DFT results

We ran r2SCAN with half a core hole on an O atom (neighbours Ga at 1.82 Å (which has 4 O), In at 2.10 Å (4 O), In at 2.11 Å (6 O)) in amorphous form of InGaZnO4 (defect-free, quenched sample 7, 1 eV broadening, energy scale calibrated to ZnO's measured peak) (remark: not checked against measurements; a learned potential made the glass) and found that its peak cross-section of the O K-edge absorption (1st of 4 peaks) is 0.79 Mb, its peak cross-section of the O K-edge absorption (2nd of 4 peaks) is 1.17 Mb, its peak cross-section of the O K-edge absorption (3rd of 4 peaks) is 0.94 Mb and its peak cross-section of the O K-edge absorption (4th of 4 peaks) is 0.39 Mb.